Ac4Ir2NCl in R-3m, no spin; r2SCAN+D4; density: 10.16 g/cm^3; total density of states (TDOS) at EF: 0.696 per eV per atom
CaCd2P2 in P-3m1, trigonal; r2SCAN+rVV10; density: 4.91 g/cm^3; decomposition energy (negative if stable): -111 meV per atom; atomisation energy per atom: 3.11 eV atom⁻¹ [experiment: density 4.87 g/cm³ (CaAl2Si2 type, X-ray density, X-ray diffraction)]